First-principles data

compound & symmetry & case & theory & result \\
\hline
orthorhombic SnZnSbP & I2$_{1}$2$_{1}$2$_{1}$ & - & DFT-r2SCAN & mass density 5.22 g/cm³; cohesive energy of the solid 2.80 eV atom⁻¹ \\
rhombohedral IrSc$_{15}$Mg$_{8}$O$_{32}$ & R-3m & - & r2SCAN0 & mass density 3.98 g/cm³; decomposition energy ΔE$_{d}$ (compound minus competing phases) 45 meV per atom \\
MgAg6Al3 & P21/m & (10-2) surface & DFT-r2SCAN & workfunction 4.34 eV \\
orthorhombic Lu$_{2}$BaO$_{4}$ & Cmcm & - & DFT-r2SCAN & E$_{f}$ -3.53 eV atom⁻¹ \\
tetragonal La$_{2}$O$_{2}$Te & I4/mmm & - & r2SCAN+D4 & bulk modulus 74 GPa \\
triclinic MoSr$_{16}$Si$_{7}$O$_{32}$ & P1 & - & r2SCAN0 & cell volume per atom 14.1 Å³ per atom \\
Ca3Al2O6 & R3 & - & r2SCAN+rVV10 & calculated band-gap energy 4.15 eV \\
Ag2CdSnSe3S & Cm & interstitial Cl & the study of a defect (r2SCAN+rVV10, against HSE06's band edges) & formation energy of the defect with the Fermi level at mid-gap, under growth conditions that favour it 1.91 eV; midgap interstitial formation energy E$_{form}$ relative to the elemental phase 0.47 eV \\